DFT results

r2SCAN+rVV10 run on TlSrCl3 (space group Pnma) finished: enthalpy of formation = -2.20 eV per atom